DFT results

formula	symmetry	system	functional	remark	result
the gas-phase protolysis SiH(N(CH3)2)3 + N2H4 → SiH(N(CH3)2)2(NHNH2) + HN(CH3)2	-	-	ωB97X-D3(BJ)	-	distance between the newly bonded Si and N atoms in the first product 1.72 angstrom; Mayer bond order of the first product's new silicon–nitrogen bond 1.25; Hirshfeld stockholder charge on the first product's silicon atom 0.42 e; interatomic distance R(H-N) of the newly created bond in the second product 1.01 angstrom; H–N Mayer bond order in the second product (new bond) 0.98
bare CoSi2(111), ending in a Si-Co-Si trilayer	-	ordered monolayer of the amine C18H39N (R-NH2 → RNH2*, R = octadecyl), 4.1 molecules per nm², 2 per cell	rev-vdW-DF2	this kind of calculation missed its lab check; not every molecule is bonded to the surface	molecular layer thickness, taken as the vertical distance from the uncoated surface's top atom to the layer's top atom, H not counted 18.7 angstrom
trigonal YOF	-	Au interstitial	HSE06	a lower state may be missing; the guest may have taken a host atom's site; spin-orbit coupling matters here, and is left out; less sure for a partly filled d or f shell; the host's gap may be too narrow; this method missed its lab check	charge-state transition level (+/−) referenced to the VBM 4.35 eV; charge-state transition level (+/−) under the CBM 2.29 eV
diamond cubic Si	-	substitutional Br, charge +2, 1 unpaired electron, no free-carrier scattering, 1e20 defects/cm³	r²SCAN + T-matrix and Boltzmann transport	this method missed its lab check on dopants that give free carriers; leaves out scattering by the defect's spin or reorientation; rough, as an atom is too loosely held to be harmonic	reduction in lattice thermal conductivity at room temperature 66 %; excess thermal resistivity at room temperature 12 m K/kW
HCHO adsorbed on Mo(110) precovered with 1.1 PhMe per nm²	-	1.75 nm² cell	r²SCAN+rVV10//rev-vdW-DF2	the same calculation in rev-vdW-DF2 missed its lab check on clean surfaces; the clean surface's cell may differ in width	change in adsorbate binding energy from the clean surface (positive = weakened, negative = strengthened) -0.01 eV
amorphous Ga-Zn oxide (Ga:Zn = 5:1)	-	O atom (bonded to 2 Ga and 1 Zn at 1.83 to 2.05 Å) (the lower in coupling of 2 such), defect-free, quenched sample 4	r²SCAN with semicore states	such values missed their lab check; a learned potential made the glass	oxygen-17 quadrupolar coupling C_Q 4.85 MHz
CH3 adsorbed on Rh(111) precovered with 2.5 Me-amd per nm²	-	1.57 nm² cell, Me-amd: N,N'-dimethylacetamidinate	r²SCAN+rVV10//rev-vdW-DF2	the same calculation in rev-vdW-DF2 missed its lab check on clean surfaces; the slab's lower magnetic state isn't used; the clean surface's cell may differ in width	change in adsorbate binding energy from the clean surface (positive = weakened, negative = strengthened) 0.06 eV
CH3N(C)CHCO(ads) → CH3N(C)CH(ads) + CO(ads) on Co(0001)	-	-	rev-vdW-DF2	this method missed its lab check	forward activation barrier from the adsorbed reactant 0.65 eV
isolated Nb adatom on Zr(0001)	-	-	RPBE	the same calculation in r2SCAN+rVV10 missed its lab check on metal adatoms; the program warned about an electronic state; the slab's magnetism may be an artefact	adatom adsorption energy, E_ads = E(slab+atom) − E(slab) − E(atom) -4.594 eV
2H-WS2	P6_3/mmc	C atom occupying a S lattice site, 2H polytype, at the measured lattice, charge -2, C3v symmetry, local vibrational mode: the 3rd highest of 3, mostly of atoms other than the defect's C, in a phonon gap	HSE06	its lab check passed, but had no case like this	harmonic wavenumber ν̃ 201 cm^-1
ZrHfO4	Cmmm	P atom occupying an O lattice site, on the 4g site with 1 Hf + 2 Zr neighbours at a mean 2.10 Å, in the growth that favours it most, with chemical potentials relative to the elements of 0 eV for P and -3.99 eV for O	r²SCAN with HSE06 band edges	an unsure finite-size correction; the host itself is unstable; the chemical potentials are unsure; not checked against measurements	formation energy E_f of the defect with charge +7 for a Fermi level at the top of the valence band -15.69 eV
In-Ga-Zn oxide (amorphous, 3:2:1 metal atomic ratio)	-	O atom (of those within 4 Å) whose 1s level changes most at an O vacancy holding one H (charge -1; with two electrons trapped on metals)	r²SCAN	such values missed their lab check; a learned potential made the glass; most sites may ionize in a larger cell; some sites include a lasting rearrangement of the glass; most sites are probably less stable than at charge +1	site-averaged magnitude of C_Q for ¹⁷O (32 sites) 3.89 MHz; min abs(C_Q) of ¹⁷O over 32 sites 1.64 MHz; maximum absolute nuclear quadrupole coupling constant C_Q of oxygen-17 among 32 sites 6.78 MHz; variability (1 SD) in the magnitude of the ¹⁷O QCC (C_Q) across 32 sites 1.33 MHz; mean absolute nuclear quadrupole coupling constant C_Q of oxygen-17 across the 8 sites bonded to 2 indium and 1 gallium neighbours 4.59 MHz; average of abs(C_Q) for oxygen-17 over the 3 sites where it is bound to 2 In, 1 Ga and 1 Zn 3.12 MHz